Ti4WC4N [No. 166] by DFT (r2SCAN) => lattice constant a 3.046 Å, lattice constant c 37.43 Å
Zr4CoNi3 [No. 25], W substitutional on Zr (W_Zr) (next to 4 Co and 3 Ni), substitution level 1/16 by DFT (r2SCAN) => lattice constant a 3.227 Å, lattice constant b 4.037 Å, lattice constant c 9.934 Å, mean distance from the doped site to its 7 nearest neighbours 2.563 Å, change in volume per atom -1.279 %
Co5Ni2Al5 [C2] by DFT (PBEsol) => lattice constant a 7.756 Å, lattice constant b 4.478 Å, lattice constant c 8.500 Å
TaW4Mo5 [No. 123] by DFT (r2SCAN) => lattice constant a 3.172 Å, lattice constant c 15.85 Å, density 14.53 g/cm³, mean distance to the nearest neighbour 2.736 Å, shortest distance between two atoms 2.724 Å
ordered Ge0.8Si0.2 [No. 12] by DFT (r2SCAN) => lattice constant a 13.18 Å, lattice constant b 3.978 Å, lattice constant c 9.738 Å, density 4.762 g/cm³, mean distance to the nearest neighbour 2.414 Å, β of the conventional cell 119.5 °
MgCd2SSe2 [No. 71] by DFT (r2SCAN) => lattice constant a 3.921 Å, lattice constant b 5.541 Å, lattice constant c 11.80 Å, density 5.687 g/cm³, mean distance to the nearest neighbour 2.727 Å, mean distance from Se to its 6 nearest neighbours 2.794 Å
TaNi2Te3, Co substituting for Ni (9-fold site) in a sheet, 1 in 12 by DFT (r2SCAN) => lattice constant a 3.708 Å, lattice constant b 10.68 Å, height between the outermost atoms 3.929 Å, mean distance from the doped site to its 9 nearest neighbours 2.562 Å, change in area per atom -0.129 %
Sc3S4 [No. 65], Lu substitutional on Sc (Lu_Sc) (site 2 of 2), substitution level 1/12 by DFT (r2SCAN) => lattice constant a 7.441 Å, lattice constant b 10.30 Å, lattice constant c 3.697 Å, mean distance from the doped site to its 6 nearest neighbours 2.644 Å, change in volume per atom 1.157 %